GaAl3P3N (Pmm2); optB88-vdW; CBM effective mass 0.19 m0
Li2S2Sr (No. 164); rev-vdW-DF2; CBM effective mass 0.67 m0
BaBiCdK2Sb (No. 24); DFT-r2SCAN; CBM effective mass 0.10 m0
AgAl2LiSeTe3 (No. 8); DFT-PBEsol (remark: doubtful); CBM effective mass 0.17 m0
BiCsF6Tl2 (No. 146); N12; CBM effective mass 1.18 m0
AuCaSbSr (No. 216); TASK (remark: doubtful); CBM effective mass 0.20 m0
BaSiF6 (R-3); DFT-HSE06; CBM effective mass 0.56 m0
CsO4Rb2Re (No. 82); DFT (LDA) (remark: doubtful); CBM effective mass 2.18 m0
Pb3S8Sn (No. 148); rev-vdW-DF2 (remark: doubtful); CBM effective mass 0.70 m0
Mg3Zn3S4Se2 (P3m1); DFT-r2SCAN; CBM effective mass 0.21 m0
Cd2Pb3S2Se3 (No. 160); DFT-r2SCAN (remark: doubtful); CBM effective mass 0.21 m0
Au3Cl3Cs3KRb2 (No. 8); DFT-PBEsol; CBM effective mass 0.43 m0
AgCuS4W (No. 23); vdW-DF3-opt1 (remark: doubtful); CBM effective mass 0.71 m0
ordered AlP0.25As0.75 (No. 38); DFT-r2SCAN; CBM effective mass 0.31 m0
As4Ga3In2Sb (No. 119); DFT-HSE06; CBM effective mass 0.03 m0
Sb3GaSe4Te2 (Cm); rVV10; CBM effective mass 0.30 m0